{"compound": "oxidative addition IrH(CO)3(g) + HI(g) → IrH2I(CO)3(g)", "method": "ωB97X-D3(BJ)", "remark": "the path may end in a higher isomer of the product", "product I-H distance for the bond that was broken [Å]": 4.31, "Mayer bond order (MBO) of the cleaved I–H bond in the product": 0.11, "length of the newly formed Ir–I bond in the product [Å]": 2.71, "Mayer bond order of the new Ir-I bond in the product": 0.58, "length of the newly formed Ir–H bond in the product [Å]": 1.60, "Mayer bond order of the new Ir-H bond in the product": 0.78}